hydroxylated α-cristobalite SiO₂(101) with 4.9 single silanols per nm², reaction O-Zr(C5H5)(NMe2)2* + O3 → O-Zr(NMe2)2(C5H5O3)* (oxidant's insertion; following O-H* + ZrCp(NMe2)3 → O-Zr(C5H5)(NMe2)2* + HNMe2; the grafted Zr is bonded to one O of the surface), 1.63 nm² cell by RPBE//r2SCAN+rVV10 (remark: not checked against measurements) -> reaction energy relative to the separated reactants 0.01 eV
amorphous HfO₂ surface with an OH density of 6.7 nm⁻², reaction SiPh(OMe)3 → SiPh(OMe)2* + OMe* (SiPh(OMe)3 = trimethoxy(phenyl)silane), 1.19 nm² cell by r2SCAN+rVV10 (remark: not checked against measurements; one patch of a glass that a learned potential made; other bonds change too) -> ΔE, separated reactants → adsorbed products -1.69 eV
step in which adsorbed NH₂ and adsorbed O react to give adsorbed NH and adsorbed OH on Rh(111) by rev-vdW-DF2 (remark: not checked against measurements) -> reaction energy at infinite separation of the adsorbed species 0.00 eV
reaction Ni(tmeda)* → Ni* + tmeda* on Ni/Si-terminated NiSi(111), tmeda: tetramethylethylenediamine by RPBE//rev-vdW-DF2 (remark: this method puts whole depositions too far uphill) -> reaction energy at infinite separation of the adsorbed species 0.50 eV